First-principles data

| Compound | Symmetry | Functional | Remark | Result | experiment |
|---|---|---|---|---|---|
| alpha-AgVO3 | - | DFT-r2SCAN | - | hydrostatic pressure coefficient of the energy gap -39.6 meV/GPa; computed band-gap deformation potential dE_g/d ln V 1.41 eV; computed a_V (lowest direct gap) 2.27 eV; hydrostatic bulk modulus 35.6 GPa | - |
| monoclinic Ca2NbMoO6 | P21/c | r2SCAN+U | - | hydrostatic pressure coefficient of the energy gap -11.0 meV/GPa; computed band-gap deformation potential dE_g/d ln V 1.89 eV; computed a_V (lowest direct gap) 1.25 eV; fractional change in magnetic moment per fractional change in volume 0.18; hydrostatic bulk modulus 172 GPa | - |
| orthorhombic LiEu3SiO4Cl3 | Pmna | DFT-r2SCAN | - | hydrostatic pressure coefficient of the energy gap 36.4 meV/GPa; computed band-gap deformation potential dE_g/d ln V -1.76 eV; computed a_V (lowest direct gap) -1.70 eV; fractional change in magnetic moment per fractional change in volume 0.01; hydrostatic bulk modulus 48.3 GPa | - |
| monoclinic C16H14N2OS | P21 | r2SCAN+rVV10 | - | hydrostatic pressure coefficient of the energy gap -94.6 meV/GPa; computed band-gap deformation potential dE_g/d ln V 1.10 eV; computed a_V (lowest direct gap) 1.09 eV; hydrostatic bulk modulus 11.6 GPa | - |
| orthorhombic Bi3SbS6 | Cmc21 | r2SCAN+rVV10 | - | hydrostatic pressure coefficient of the energy gap -123 meV/GPa; computed band-gap deformation potential dE_g/d ln V 4.30 eV; computed a_V (lowest direct gap) 3.52 eV; hydrostatic bulk modulus 34.9 GPa | - |
| Ba2SmOsO6 | Fm-3m | DFT-r2SCAN | 4f levels left out; 4f moments left out | hydrostatic pressure coefficient of the energy gap -13.3 meV/GPa; computed band-gap deformation potential dE_g/d ln V 1.99 eV; computed a_V (lowest direct gap) 1.64 eV; fractional change in magnetic moment per fractional change in volume 0.19; hydrostatic bulk modulus 150 GPa | - |
| monoclinic Si(SeO3)2 | P21/c | DFT-r2SCAN | - | hydrostatic pressure coefficient of the energy gap -55.9 meV/GPa; computed band-gap deformation potential dE_g/d ln V 2.82 eV; computed a_V (lowest direct gap) 2.01 eV; hydrostatic bulk modulus 50.4 GPa | - |
| tetragonal Cs4BiSbCl12 | I41/amd | r2SCAN+rVV10 | - | hydrostatic pressure coefficient of the energy gap -55.8 meV/GPa; computed band-gap deformation potential dE_g/d ln V 0.82 eV; hydrostatic bulk modulus 14.7 GPa | - |
| monoclinic Ba2RhOF6 | Cc | DFT-r2SCAN | - | hydrostatic pressure coefficient of the energy gap -4.7 meV/GPa; computed band-gap deformation potential dE_g/d ln V 0.30 eV; computed a_V (lowest direct gap) 0.36 eV; fractional change in magnetic moment per fractional change in volume 0.53; hydrostatic bulk modulus 64.5 GPa | - |
| ZnF2 | Pa-3 | DFT-r2SCAN | - | hydrostatic pressure coefficient of the energy gap 24.1 meV/GPa; computed band-gap deformation potential dE_g/d ln V -3.18 eV; computed a_V (lowest direct gap) -3.18 eV; hydrostatic bulk modulus 132 GPa | ZnF2 (P42/mnm): bulk modulus 105 GPa |
| Na2S | P63/mmc | DFT-r2SCAN | - | hydrostatic pressure coefficient of the energy gap 98.3 meV/GPa; computed band-gap deformation potential dE_g/d ln V -2.79 eV; computed a_V (lowest direct gap) -2.79 eV; hydrostatic bulk modulus 28.3 GPa | Na2S (antifluorite, Fm-3m): bulk modulus 49.4 GPa |
| SeF | P1 | r2SCAN+rVV10 | - | hydrostatic pressure coefficient of the energy gap -238 meV/GPa; computed band-gap deformation potential dE_g/d ln V 2.52 eV; computed a_V (lowest direct gap) 2.26 eV; hydrostatic bulk modulus 10.6 GPa | - |